Calculated properties

SevenNet-l3i5 (machine-learned potential) run on AlSb (F-43m), (110) surface, 13.2 Å film finished: E_surf = 0.47 J/m^2
PET-MAD-S 1.6 (machine-learned potential) run on rhombohedral AlGaIn2N4 (11-20) surface (R3m), 6.7 Å thick film finished: E_surf = 1.47 J/m^2